wolframite-type manganese tungstate was studied in revPBE, where its elastic constant C33 equals 235 GPa, its elastic constant C44 equals 46.6 GPa and its elastic constant C66 equals 13.2 GPa.